Calculated properties

Crystal & Symmetry & System & Functional & Remark & ¹⁴N quadrupole coupling constant e²qQ/h [MHz] & Local spin population from Voronoi analysis [electrons] \\
\hline
wurtzite AlN & P63mc & K_Al, charge +1, spin 3/2, about C3v symmetry, nucleus: N with 3 Al at 1.82 to 1.83 Å and 1 K at 2.39 Å, 3.78 Å from the atom with the most spin & r²SCAN on HSE06 geometries & a state with opposed spins is lower; the ground state is unsure & -0.12 & 0.101 \\
BN & F-43m & Mg on B's site, charge 0, spin 1/2, about C3v symmetry, nucleus: N with 4 B at 1.56 Å, 4.85 Å from the atom with the most spin, mean of 3 alike & r²SCAN on HSE06 geometries & - & 0.07 & 0.013 \\
wurtzite GaN & P63mc & B on Ga's site next to P on N's site, charge +1, spin 1/2, about Cs symmetry, nucleus: N with 1 B at 1.57 Å and 3 Ga at 2.02 to 2.05 Å, 2.83 Å from the atom with the most spin, mean of 2 alike & r²SCAN on HSE06 geometries & this charge is never the stable one & -0.89 & 0.090 \\
sinoite (N2OSi2) & - & Ni_Si, charge 0, spin 2, about C1 symmetry, nucleus: N with 2 Si at 1.69 Å and 1 Ni at 1.85 Å, 1.85 Å from the atom with the most spin & r²SCAN on HSE06 geometries & - & -0.90 & 0.329 \\
β-N4Si3 & - & Ir_i, charge 0, spin 1/2, about C1 symmetry, nucleus: N with 3 Si at 1.73 to 1.74 Å, 3.18 Å from the atom with the most spin & r²SCAN on HSE06 geometries & - & -2.30 & 0.014 \\